Computed values

crystal & space group & system & method & cell volume per atom [A^3/atom] \\
\hline
yttrium titanium nitride (YTi$_{2}$N$_{3}$) & I4/mmm, tetragonal & -1% biaxial strain in the (001) plane & DFT (r2SCAN) & 11.1 \\